When C14 TiCr$_{2}$ (-2% biaxial strain in the (0001) plane) is calculated with optB88-vdW, the density of states N(E) averaged over approximately E$_{F}$ ± 0.4 eV is 0.856 states/eV per atom. We ran HSE06 hybrid DFT on Ir5Al6 (space group Immm) and found that its density of states N(E) averaged over approximately E$_{F}$ ± 0.4 eV is 0.202 states/eV per atom. When Ni$_{4}$Sn$_{3}$Sb (space group #12) is calculated with DFT (PBEsol), the density of states N(E) averaged over approximately E$_{F}$ ± 0.4 eV is 0.473 states/eV per atom and the total energy with respect to the Pmm2-ordered phase is 0.950 meV/atom. When CoRu$_{5}$Sn$_{6}$ (space group #12) (+1.2% biaxial strain in the (001) plane) is calculated with DFT-LDA, the density of states N(E) averaged over approximately E$_{F}$ ± 0.4 eV is 1.165 states/eV per atom, the spin polarisation in the vicinity of the Fermi level is -18.53 % and the largest local magnetic moment (spin contribution) is 1.030 μB. We ran BEEF-vdW on ordered MoSe$_{1.5}$Te$_{0.5}$ (space group #6) and found that its density of states N(E) averaged over approximately E$_{F}$ ± 0.4 eV is 0.307 states/eV per atom. When SrCaMg$_{2}$Cu$_{4}$ (space group #123) is calculated with mTASK, the density of states N(E) averaged over approximately E$_{F}$ ± 0.4 eV is 0.388 states/eV per atom. When V$_{9}$O$_{17}$ (space group #2) (+1.5% biaxial strain in the (001) plane) is calculated with r²SCAN-L (remark: doubtful: the cells may differ in a second way, such as a distortion that only some of them made, so their differences needn't come from the stated change), the density of states N(E) averaged over approximately E$_{F}$ ± 0.4 eV is 0.471 states/eV per atom and the largest local magnetic moment (spin contribution) is 1.423 μB. We ran MS-PBEl on La4GeAsSe2 (space group Imma) (Imma order with 62% unlike pairs) and found that its density of states N(E) averaged over approximately E$_{F}$ ± 0.4 eV is 0.310 states/eV per atom. We ran r2SCAN meta-GGA on In4N2PAs (space group Pm) and found that its density of states N(E) averaged over approximately E$_{F}$ ± 0.4 eV is 0.038 states/eV per atom and its total energy with respect to the Pmm2-ordered phase is -64.47 meV/atom. We ran HSE06 hybrid DFT on PtPdCo6Si4 (space group Pm) and found that its density of states N(E) averaged over approximately E$_{F}$ ± 0.4 eV is 0.229 states/eV per atom, its spin polarisation in the vicinity of the Fermi level is 6.77 % and its largest local magnetic moment (spin contribution) is 1.872 μB. When NbMo$_{3}$Se$_{7}$Te (space group #156) (-2% biaxial strain in the (0001) plane) is calculated with DFT-LDA, the density of states N(E) averaged over approximately E$_{F}$ ± 0.4 eV is 0.302 states/eV per atom. When Ga$_{2}$B$_{4}$N$_{5}$As (space group #156) (on the lattice of Ga2B4N5P) is calculated with r²SCAN+rVV10, the density of states N(E) averaged over approximately E$_{F}$ ± 0.4 eV is 0.217 states/eV per atom. When HfFe$_{2}$B$_{2}$ (space group #139) (+1.5% biaxial strain in the (001) plane) is calculated with mBEEF, the density of states N(E) averaged over approximately E$_{F}$ ± 0.4 eV is 0.362 states/eV per atom, the largest local magnetic moment (spin contribution) is 1.882 μB, the total energy per atom referenced to zero strain is 7.537 meV/atom and the average of the two in-plane principal stresses (tension taken as positive) is 7.959 GPa. We ran r2SCAN meta-GGA on Ti$_{6}$Co$_{5}$Ir (space group #71) (-2% uniaxial strain along [010]) and found that its density of states N(E) averaged over approximately E$_{F}$ ± 0.4 eV is 0.639 states/eV per atom, its spin polarisation in the vicinity of the Fermi level is 64.64 %, its largest local magnetic moment (spin contribution) is 1.455 μB, its total energy per atom referenced to zero strain is 3.774 meV/atom and its uniaxial normal stress (compression negative) is -4.494 GPa. When PdSn$_{3}$ (space group #64) (-1% biaxial strain in the (001) plane) is calculated with r2SCAN meta-GGA, the density of states N(E) averaged over approximately E$_{F}$ ± 0.4 eV is 0.348 states/eV per atom, the total energy per atom referenced to zero strain is 1.836 meV/atom and the average of the two in-plane principal stresses (tension taken as positive) is -1.261 GPa. We ran rVV10 on WMo$_{2}$SnSe$_{8}$ (space group #156) and found that its density of states N(E) averaged over approximately E$_{F}$ ± 0.4 eV is 0.248 states/eV per atom. When La$_{8}$Cu$_{2}$Ag (space group #12) (-0.8% biaxial strain in the (010) plane) is calculated with MS-B86bl, the density of states N(E) averaged over approximately E$_{F}$ ± 0.4 eV is 1.056 states/eV per atom. When Hf$_{3}$Ti$_{2}$Se$_{7}$Te$_{3}$ (space group #156) (on the lattice of Hf3Zr2Se7Te3) is calculated with rev-vdW-DF2, the density of states N(E) averaged over approximately E$_{F}$ ± 0.4 eV is 0.380 states/eV per atom. We ran DFT (PBEsol) on Au$_{2}$ZnIn$_{3}$ (space group #224) (on the lattice of Au2Al3Zn) (remark: doubtful) and found that its density of states N(E) averaged over approximately E$_{F}$ ± 0.4 eV is 0.324 states/eV per atom. When Mg$_{4}$Pd$_{3}$Cu (space group #63) is calculated with HSE12s, the density of states N(E) averaged over approximately E$_{F}$ ± 0.4 eV is 0.290 states/eV per atom. We ran SG4 on Ti$_{10}$Zn$_{8}$AlGa (space group #139) and found that its density of states N(E) averaged over approximately E$_{F}$ ± 0.4 eV is 0.956 states/eV per atom. When ZrSc$_{5}$Ru$_{8}$In$_{2}$ (space group #10) is calculated with DFT (PBEsol), the density of states N(E) averaged over approximately E$_{F}$ ± 0.4 eV is 0.818 states/eV per atom, the G$_{Hill}$ is 72.26 GPa, the VRH Young's modulus is 189.9 GPa, the Poisson's ratio (Hill) is 0.314, the longitudinal wave velocity of the polycrystalline aggregate is 5.517 km/s and the S-wave velocity of the polycrystalline material is 2.873 km/s. When FePtPd$_{14}$ (space group #38) is calculated with DFT (PBEsol), the density of states N(E) averaged over approximately E$_{F}$ ± 0.4 eV is 1.464 states/eV per atom, the spin polarisation in the vicinity of the Fermi level is -14.74 % and the largest local magnetic moment (spin contribution) is 3.373 μB. We ran HISS on Zr3PtNiAgAl3 (space group P-62c) and found that its density of states N(E) averaged over approximately E$_{F}$ ± 0.4 eV is 0.379 states/eV per atom. We ran optB86b-vdW on Nb$_{2}$VN$_{3}$ (space group #8) (+2.4% uniaxial strain along [100]) and found that its density of states N(E) averaged over approximately E$_{F}$ ± 0.4 eV is 0.296 states/eV per atom. We ran HSE06 hybrid DFT on TaSTe (space group #216) (on the lattice of HfSTe) and found that its density of states N(E) averaged over approximately E$_{F}$ ± 0.4 eV is 0.515 states/eV per atom, its elastic stiffness coefficient c$_{11}$ is -34.53 GPa, its elastic stiffness coefficient c$_{12}$ is 54.86 GPa and its elastic stiffness coefficient c$_{44}$ is -371.6 GPa. When In$_{5}$GaN$_{5}$As (space group #8) (+1% biaxial strain in the (001) plane) is calculated with DFT-LDA, the density of states N(E) averaged over approximately E$_{F}$ ± 0.4 eV is 0.069 states/eV per atom. We ran DFT-LDA on C$_{2}$H$_{6}$Cu (space group #14) and found that its density of states N(E) averaged over approximately E$_{F}$ ± 0.4 eV is 0.084 states/eV per atom. When YZnPb (space group #194) (-2.25% biaxial strain in the (11-20) plane, other dimensions held) is calculated with HSE06 hybrid DFT, the density of states N(E) averaged over approximately E$_{F}$ ± 0.4 eV is 0.137 states/eV per atom. When PtPd$_{3}$Fe$_{4}$ (space group #139) (spins ferromagnetic) is calculated with DFT (PBEsol), the density of states N(E) averaged over approximately E$_{F}$ ± 0.4 eV is 0.742 states/eV per atom, the spin polarisation in the vicinity of the Fermi level is -51.12 % and the largest local magnetic moment (spin contribution) is 2.871 μB. We ran r2SCAN meta-GGA on Ti$_{6}$MoCo$_{5}$ (space group #71) and found that its density of states N(E) averaged over approximately E$_{F}$ ± 0.4 eV is 0.565 states/eV per atom, its spin polarisation in the vicinity of the Fermi level is 53.76 % and its largest local magnetic moment (spin contribution) is 1.323 μB. When SrPdSn$_{2}$ (space group #62) is calculated with MGGAC (remark: doubtful), the density of states N(E) averaged over approximately E$_{F}$ ± 0.4 eV is 0.371 states/eV per atom.